Calculated properties

Q: What does r2SCAN give for Mg4Si [P4/mmm, #123]?
A: The ρ is 2.02 g/cc, the E_hull (compound itself excluded from the hull) is 136 meV/atom, the cohesive energy of the solid is 2.29 eV per atom and the DOS at the Fermi level is 0.28 per eV per atom.

Task: estimate the r2SCAN result for Ag2GeO3 [Aem2, #39].
Answer: ρ 6.16 g/cc

Q: What does r2SCAN give for Y3VC2N2 [P6_3/mmc, #194]?
A: The ρ is 5.74 g/cc, the E_hull (compound itself excluded from the hull) is 24 meV/atom, the cohesive energy of the solid is 6.47 eV per atom and the DOS at the Fermi level is 0.19 per eV per atom.

Task: estimate the r2SCAN result for YScZrO5 [P2_1/c, #14].
Answer: ρ 5.00 g/cc and cohesive energy of the solid 7.31 eV per atom

Task: estimate the r2SCAN+U+rVV10 result for YFeAsO6 [P-1, #2].
Answer: ρ 4.98 g/cc and E_hull (compound itself excluded from the hull) 70 meV/atom

Task: estimate the r2SCAN result for NaLiHgO2 [Cccm, #66].
Answer: ρ 5.10 g/cc, E_hull (compound itself excluded from the hull) 41 meV/atom and cohesive energy of the solid 3.06 eV per atom

Q: What does r2SCAN+rVV10 give for α-SnO [P4/nmm, #129] (no spin)?
A: The ρ is 6.52 g/cc, the cohesive energy of the solid is 4.58 eV per atom and the DOS at the Fermi level is 0.019 per eV per atom.
When SnO (P4/nmm) is measured, the cohesive energy is 837.1 kJ/mol, or 4.338 eV per atom (standard enthalpy of atomisation at 298 K). When SnO (tetragonal, P4/nmm) is measured, the density is 6.45 g/cm³ (298 K).

Q: What does r2SCAN+U give for NiSc3O6 [R-3, #148]?
A: The ρ is 4.28 g/cc and the E_hull (compound itself excluded from the hull) is 61 meV/atom.

Task: estimate the r2SCAN+rVV10 result for Mn5TeCl9 [P-3m1, #164].
Answer: ρ 3.45 g/cc, E_hull (compound itself excluded from the hull) 7 meV/atom and cohesive energy of the solid 3.64 eV per atom

Q: What does r2SCAN+rVV10 give for Mo9O26Cl2 [Cm, #8]?
A: The ρ is 4.21 g/cc, the E_hull (compound itself excluded from the hull) is 32 meV/atom and the cohesive energy of the solid is 5.54 eV per atom.

Task: estimate the r2SCAN+rVV10 result for Mn7As3 [P4/nmm, #129].
Answer: ρ 6.77 g/cc, E_hull (compound itself excluded from the hull) 7 meV/atom, cohesive energy of the solid 3.68 eV per atom and DOS at the Fermi level 0.42 per eV per atom

Q: What does r2SCAN+U give for LaNi2O3(NO2) [P-1, #2]?
A: The ρ is 5.18 g/cc and the E_hull (compound itself excluded from the hull) is 156 meV/atom.

Q: What does r2SCAN give for Zr2GeN4 [Cmmm, #65]?
A: The ρ is 5.93 g/cc, the E_hull (compound itself excluded from the hull) is 44 meV/atom, the cohesive energy of the solid is 6.13 eV per atom and the DOS at the Fermi level is 0.08 per eV per atom.

Q: What does r2SCAN give for CaNb2S6 [P-1, #2]?
A: The ρ is 3.31 g/cc, the E_hull (compound itself excluded from the hull) is 92 meV/atom and the cohesive energy of the solid is 4.91 eV per atom.

Task: estimate the r2SCAN result for VCu [P4/nmm].
Answer: ρ 7.53 g/cc, E_hull (compound itself excluded from the hull) 73 meV/atom, cohesive energy of the solid 4.21 eV per atom and DOS at the Fermi level 0.62 per eV per atom

Task: estimate the r2SCAN+rVV10 result for RuIrSe4 [Pnma, #62].
Answer: ρ 8.83 g/cc, E_hull (compound itself excluded from the hull) 49 meV/atom, cohesive energy of the solid 4.62 eV per atom and DOS at the Fermi level 0.27 per eV per atom

Task: estimate the r2SCAN+rVV10 result for Ge5Te3 [R-3m, #166].
Answer: ρ 5.69 g/cc, E_hull (compound itself excluded from the hull) 122 meV/atom, cohesive energy of the solid 3.41 eV per atom and DOS at the Fermi level 0.39 per eV per atom

Task: estimate the r2SCAN+rVV10 result for TiSb2O7 [Pnma, #62] (no spin).
Answer: ρ 6.01 g/cc and cohesive energy of the solid 5.07 eV per atom

Task: estimate the r2SCAN+U result for Ba2FeCrO5 [P-3m1, #164].
Answer: ρ 5.33 g/cc and E_hull (compound itself excluded from the hull) 23 meV/atom

Q: What does r2SCAN+rVV10 give for Mn2Rh2S5 [P3m1, #156]?
A: The ρ is 5.02 g/cc, the E_hull (compound itself excluded from the hull) is 25 meV/atom and the cohesive energy of the solid is 4.60 eV per atom.

Q: What does r2SCAN give for Cu3Si3B2 [R-3, #148]?
A: The ρ is 4.66 g/cc, the E_hull (compound itself excluded from the hull) is 210 meV/atom, the cohesive energy of the solid is 4.60 eV per atom and the DOS at the Fermi level is 0.21 per eV per atom.

Task: estimate the r2SCAN+U result for CaCuO2 [I4_1/amd, #141].
Answer: ρ 4.66 g/cc

Task: estimate the r2SCAN result for La2CoGa6 [Fm-3m, #225].
Answer: ρ 7.15 g/cc, E_hull (compound itself excluded from the hull) 69 meV/atom, cohesive energy of the solid 3.85 eV per atom and DOS at the Fermi level 0.34 per eV per atom

Task: estimate the r2SCAN result for LuGaO [P2_1/c, #14].
Answer: ρ 9.03 g/cc, E_hull (compound itself excluded from the hull) 70 meV/atom, cohesive energy of the solid 5.63 eV per atom and DOS at the Fermi level 0.11 per eV per atom

Task: estimate the r2SCAN result for Cd2Sc2O5 [Pbam, #55].
Answer: ρ 5.95 g/cc, E_hull (compound itself excluded from the hull) 56 meV/atom and cohesive energy of the solid 5.36 eV per atom

Q: What does r2SCAN+rVV10 give for GeAs2Se5 [P21/c]?
A: The ρ is 4.95 g/cc, the E_hull (compound itself excluded from the hull) is 15 meV/atom and the cohesive energy of the solid is 3.15 eV per atom.

Q: What does r2SCAN give for Cu5RuO4 [P2_1/m, #11]?
A: The ρ is 6.77 g/cc, the E_hull (compound itself excluded from the hull) is 50 meV/atom, the cohesive energy of the solid is 4.33 eV per atom and the DOS at the Fermi level is 0.19 per eV per atom.

Q: What does r2SCAN give for Sr3AuPO2 [P3m1, #156]?
A: The ρ is 5.67 g/cc, the E_hull (compound itself excluded from the hull) is 84 meV/atom, the cohesive energy of the solid is 4.62 eV per atom and the DOS at the Fermi level is 0.05 per eV per atom.

Task: estimate the r2SCAN result for Ca2ZrO3 [P4/mmm].
Answer: ρ 3.80 g/cc, E_hull (compound itself excluded from the hull) 188 meV/atom, cohesive energy of the solid 6.00 eV per atom and DOS at the Fermi level 0.20 per eV per atom

Q: What does r2SCAN+U give for Gd2Ni2O5 [P2_1/c, #14]?
A: The ρ is 7.49 g/cc and the E_hull (compound itself excluded from the hull) is 112 meV/atom.

Task: estimate the r2SCAN result for LiHoGe [P-62m].
Answer: ρ 6.77 g/cc, E_hull (compound itself excluded from the hull) -86 meV/atom and DOS at the Fermi level 0.04 per eV per atom

Q: What does SCAN give for Cs4BaI6 [R-3c, #167]?
A: The ρ is 3.96 g/cc.